Simulation summary

## CrH2O4Rh (Pmc21, No. 26)
r²SCAN+U+rVV10 results
magnetic moment: 0.0 μB/atom

## F6NOSb (R3, No. 146)
r2SCAN meta-GGA results
magnetic moment: 0.0 μB/atom

## Cu3FeS8 (P2/m, No. 10)
DFT (PBE) results
magnetic moment: 0.0 μB/atom

## C2FGd4N (R3m, No. 160)
r2SCAN meta-GGA results
remark: the magnetic order is undecided
magnetic moment: 3.5 μB/atom

## FeLiS3Sc (P6322, No. 182)
r²SCAN+rVV10 results
magnetic moment: 0.0 μB/atom

## B2ClH5 (P21, No. 4)
r²SCAN+rVV10 results
magnetic moment: 0.0 μB/atom

## MgTe (P42/mnm)
r2SCAN meta-GGA results
magnetic moment: 0.0 μB/atom

## Li2O3Si (C2/c, No. 15)
r2SCAN meta-GGA results
magnetic moment: 0.0 μB/atom

## rock-salt CdSe
r²SCAN+rVV10 results
magnetic moment: 0.0 μB/atom

## Co4N (Pm-3m)
r2SCAN meta-GGA results
magnetic moment: 1.4 μB/atom

## Ni6Cd2B (Fm-3m)
DFT (PBE) results
magnetic moment: 0.0 μB/atom

## Ni11Ta4 (C2/m, No. 12)
DFT (PBE) results
magnetic moment: 0.0 μB/atom

## Li7Al (Im-3m)
DFT (PBE) results
magnetic moment: 0.0 μB/atom

## ZnPdO3 (R3c)
vdW-DF-cx results
magnetic moment: 0.0 μB/atom

## F12LaSb3 (Cm, No. 8)
r²SCAN+D3 results
magnetic moment: 0.0 μB/atom

## KMo2As2 (I4/mmm)
r2SCAN meta-GGA results
magnetic moment: 0.0 μB/atom

## NaSbBr6 (R-3)
r2SCAN meta-GGA results
magnetic moment: 0.0 μB/atom

## As2AuLa (P4/nmm, No. 129)
DFT (PBE) results
magnetic moment: 0.0 μB/atom

## HfNiSi (P-62m, No. 189)
r2SCAN meta-GGA results
magnetic moment: 0.0 μB/atom

## NbS4Tl3 (I-43m, No. 217)
DFT (PBE) results
magnetic moment: 0.0 μB/atom

## I6PtSn (R-3, No. 148)
r²SCAN+rVV10 results
magnetic moment: 0.0 μB/atom

## GeTe3Tl4 (I4/mcm, No. 140)
r²SCAN+rVV10 results
magnetic moment: 0.0 μB/atom

## CaZrO3 (R-3c)
HSE06 hybrid DFT results
magnetic moment: 0.0 μB/atom

## B6EuNi12 (R-3m, No. 166)
r2SCAN meta-GGA results
magnetic moment: 0.0 μB/atom